Simulation summary

Formula  Space group  experiment  Method  Remark  Result
ZnGeO2  Pc  -  r²SCAN  -  theoretical lowest direct bandgap 2.62 eV
scandium arsenate  I4_1md  -  r²SCAN  -  theoretical lowest direct bandgap 1.48 eV
Zn3TeSe2O4  P2_1/c  -  r2SCAN+rVV10  -  theoretical lowest direct bandgap 1.77 eV
GdSbO3  P2_1/m  -  HSE  -  theoretical lowest direct bandgap 3.67 eV
NaSbO3  C2/c  NaSbO3 (ilmenite, R-3): band gap 3.6 eV  r²SCAN  -  theoretical lowest direct bandgap 3.59 eV
CuFeSi2N4  Pc  -  HSE  -  theoretical lowest direct bandgap 2.06 eV
Al2GeS  I-42d  -  HSE  -  theoretical lowest direct bandgap 2.12 eV; theoretical E_g (with SOC) 1.74 eV
rock-salt chromium nitride  -  -  HSE  -  theoretical lowest direct bandgap 1.87 eV
Y2TaS5  P-1  -  r2SCAN+rVV10  -  theoretical lowest direct bandgap 0.15 eV
Sn3BN5  P2/m  -  r²SCAN  -  theoretical lowest direct bandgap 1.87 eV
NaAgF2  P63/mmc  -  HSE  -  theoretical lowest direct bandgap 3.84 eV; theoretical E_g (with SOC) 3.37 eV
NaTbO2  R-3m  -  r²SCAN  4f levels left out  theoretical lowest direct bandgap 4.94 eV
SiAs9  C2/m  -  HSE  -  theoretical lowest direct bandgap 2.04 eV; theoretical E_g (with SOC) 1.99 eV
Be7SiB2C2  Fd-3m  -  HSE  -  theoretical lowest direct bandgap 0.94 eV
Li3FeO4  Pmn2_1  -  r2SCAN+U  -  theoretical lowest direct bandgap 0.80 eV
BiRuO4  P2_1  -  HSE  -  theoretical lowest direct bandgap 1.70 eV
RhOF  Pnma  -  r²SCAN  -  theoretical lowest direct bandgap 1.02 eV
MgV4O5  I4/m  -  HSE  -  theoretical lowest direct bandgap 3.14 eV; D_calc 5.21 g/cm^3; energy relative to competing phases 3 meV atom⁻¹
molybdenum(III) oxide  R-3c  -  r2SCANh  -  theoretical lowest direct bandgap 0.20 eV; D_calc 7.44 g/cm^3
SrMo2O7  P1  -  r²SCAN  -  theoretical lowest direct bandgap 2.47 eV
Ti9Rh7Bi8  F-43m  -  r2SCAN+rVV10  -  theoretical lowest direct bandgap 0.51 eV
LaRuSiO5  C2/c  -  r²SCAN  -  theoretical lowest direct bandgap 0.51 eV
CaSiO3  P21/m  -  HSE  -  theoretical lowest direct bandgap 6.59 eV
Li6Mn2O5F3  C2/m  -  r2SCAN+U  -  theoretical lowest direct bandgap 2.86 eV